DFT results

According to LDA, Ge2TiZrO6 (P4/mmm) (remark: doubtful) has a mh* (harmonic average over directions) of 1.635 m₀.